We ran r2SCAN+rVV10 on atomic O adsorbed on chlorinated rutile TiO2(110), with 2.6 terminal Cl and 2.6 bridging Cl per nm² (surface coverage 0.87 /nm²) (remark: not checked against measurements; depends on the slab's thickness; a bond of the surface opens) and found that its adsorbate binding energy E_b (more negative = stronger binding) is -3.02 eV and its E_ad referenced to 0.5 O2 is -0.19 eV.
We ran rev-vdW-DF2//r2SCAN+rVV10 on the reaction HfCp(OMe)3 → Hf(C5H5)(OMe)2* + OMe* (HfCp(OMe)3 = (cyclopentadienyl)trimethoxohafnium) at a full inhibitor layer of acetic acid (bound by AcOH → C2H3O2* + ½ H2; 7.4 per nm²) on clean W(110) (1.48 nm² supercell) (remark: not checked against measurements; from a constrained structure, not a true saddle) and found that its transition-state level, with the zero of energy at the separated reactants is 6.76 eV, its transition-state energy relative to the adsorbed state is 7.23 eV and its shift of the transition-state energy by the inhibitor, inhibited less uninhibited surface, each at its best site is 9.53 eV.
When an O atom (bonded to 2 In and 1 Zn; to 1 In, 1 Ga and 1 Zn without the defect; 2.08 Å from the defect) at interstitial H (charge -1; as a hydroxyl; nearest metals Ga at 2.3 Å, In at 2.7 Å, In at 2.7 Å, Zn at 3.1 Å and In at 3.2 Å) in In-Ga-Zn oxide (amorphous, 3:1:2 metal atomic ratio) is calculated with LAK on r2SCAN geometries (remark: such values missed their lab check; a learned potential made the glass; metals trap two of the electrons, and in HSE06 such forms are almost never as stable as charge +1; includes a lasting rearrangement of the glass), the C_Q(¹⁷O) is 4.08 MHz.
When the reaction Si-O + H2O → Si-OH + H-O of one molecule with one Si-O bond in amorphous Si2N2O (at one 1.61 Å bond picked as typical, with the attacked Si bonded to 3 O and 1 N, and the leaving O to 2 Si at an angle of 122° to the bond) is calculated with r2SCAN+rVV10 (remark: this method missed its lab check on reaction energies; a learned potential made the glass; other bonds change too; the attacked bond doesn't fully break), the change in Gibbs free energy on reaction at 1 bar per gaseous species and 25 °C is 2.02 eV, the change in Gibbs free energy on reaction at 1 bar per gaseous species and 400 °C is 2.66 eV and the change in Gibbs free energy on reaction at 1 bar per gaseous species and 900 °C is 3.45 eV.
When polar o-Hf0.5Zr0.5O2 with 18.8% of the cations replaced by Y and 4.69% of the O sites left vacant as compensation (stress-free, single Hf13Zr13Y6O61 special quasirandom structure, collective polarization reversal through the nonpolar tetragonal intermediate) is calculated with r2SCAN+rVV10 (remark: not checked against measurements; the polar phase is strongly distorted; a more distorted form of the stress-free polar phase is lower; the tetragonal structure is distorted; the reversed state isn't stable), the barrier height to the tetragonal (t) phase is 4.5 meV per formula unit.
When the second intermediate in the aqueous cleavage of the Si-N bond of Si(NH2)2F-NHSiH3 (a cluster model of silicon nitride) by two HF (3 further explicit waters, etchant at 1 mol/L, its parts already together, associative path; at this point: adduct) is calculated with ωB97M-V/SMD//B3LYP-D4, the WBI of the Si–N bond to the leaving group is 0.85, the intrinsic atomic orbital (IAO) charge on the Si center is 1.90 e and the intrinsic atomic orbital (IAO) charge of the departing nitrogen is -1.17 e.
We ran ωB97M-V/SMD//B3LYP-D4 with no outer waters on [Pb(C6H4O2)(H2O)2] (solvent: water) (distorted seesaw, singlet, ligand bound by 2 phenolic O; ligand, in any protonation state: catecholate) and found that its energy of the highest occupied molecular orbital is -7.293 eV, its lowest virtual orbital energy ε_L (possibly a diffuse state) is 0.777 eV, its continuum solvation energy is -140.0 kJ mol⁻¹ and its dipole moment is 9.63 D.
We ran r2SCAN+rVV10 on CF3COOH adsorbed on dehydrated a-SiO2 with strained, exposed Si sites and a free OH density of 1.4 nm⁻² (molecular adsorption, coverage 0.69 nm⁻²) (remark: one small patch, and a learned potential made the glass; the surface is metastable, as it has a lower form; at best metastable, as a reacted form is lower in r2SCAN+rVV10) and found that its surface distortion energy is 1.04 eV, its molecular deformation energy on adsorption is 0.44 eV, its interaction energy (E_int) of the distorted fragments, adsorbate and surface is -2.52 eV and its dispersion component of the adsorption energy from the nonlocal correlation functional is -0.24 eV.
We ran LDA + Landauer transport on the CsCl-type NiAl(110) / about 10 Å of melt-quenched Ti3SiN4 / CsCl-type NiAl(110) junction (lowest total energy among 3 small samples, stack order bottom → top, close-packed rows aligned parallel) (remark: the same calculation in r2SCAN missed its lab check on sharp joins of pure metals; a learned potential made the glass; its magnetic state is unsure) and found that its specific resistance of the spin-up channel is 9.75 fΩ m² and its spin-down specific resistance is 9.75 fΩ m².
When an O atom (bonded to 1 In and 2 Ga; 2.64 Å from the defect) at an O vacancy holding two H (charge 0; as two H on metals; the missing O was bonded to 1 In and 2 Ga; nearest metals Ga at 1.9 Å, Ga at 2.0 Å, In at 2.2 Å, In at 3.5 Å and Ga at 3.7 Å) in amorphous In-Ga oxide (In:Ga = 1:1) is calculated with DFT-r2SCAN (remark: such values missed their lab check; a learned potential made the glass), the C_Q(¹⁷O) is 4.22 MHz and the electric-field-gradient (EFG) asymmetry η is 0.20.
We ran r2SCAN with HSE06 band edges on a substitutional Ge impurity at the La site (Ge_La) in hexagonal lanthanum oxide in P-3m1 (atoms exchanged with reservoirs of the pure elements) (remark: not checked against measurements) and found that its formation energy ΔE_f with the Fermi level at the center of the bandgap is 5.23 eV and its stable charge state q at midgap E_F is 1 e.
We ran r2SCAN+rVV10 on polar orthorhombic (Pca21) HfO2 with Sc on 6.25% of the cation sites and compensating vacancies on 1.56% of the O sites ((001) film at -3% biaxial strain, one quasi-random Hf30Sc2O63 cell, uniform polarization reversal with the polar and spacer layers swapping roles) (remark: not checked against measurements) and found that its ferroelectric switching energy barrier is 75.1 meV per formula unit, its total energy change on polarization reversal with the dopant configuration frozen is 19.8 meV per formula unit and its half of the polarisation reversal 2P_s along the c-axis is 58.8 μC/cm².
When an In atom (bonded to 6 O at 2.09 to 2.33 Å) in a-InZnO (In:Zn = 2:1) (non-defective cell, melt-quench realization 2) is calculated with LAK on r2SCAN geometries (remark: such values missed their lab check, which had only other elements; a learned potential made the glass), the ¹¹⁵In NMR quadrupolar coupling parameter C_Q is -122 MHz.
We ran r2SCAN-D4//ωB97X-D3(BJ) on the gas-phase ion-pair formation e⁻ + AsMe2Ph → AsMe2⁺ + Ph⁻ + e⁻ (remark: not checked against measurements) and found that its thermodynamic threshold energy at 0 K is 10.05 eV.
We ran DFT-PBEsol on the band of the bend of OH bonded to two Hf (the lower in wavenumber of 2 such; 3 modes per cell) on hydroxyl-terminated monoclinic HfO2(-111) with 2.3 terminal and 2.3 bridged OH per nm² (cell area 1.3 nm²) (remark: not checked against measurements; rough, from few k-points) and found that its IR intensity per cell summed over both in-plane directions is 470 km/mol.
When Ir-site Os at the (111) ISF in Ir (iridium) in Fm-3m is calculated with DFT-r2SCAN (remark: this method missed its lab check), the Δγ per 1% of sites (dilute random solution estimate) is -7.4 mJ/m².